{"compound": "orthorhombic Zr2ScPt3Zn3", "space_group": "Amm2", "method": "DFT-PBEsol", "volume [Å³ per atom]": 16.9}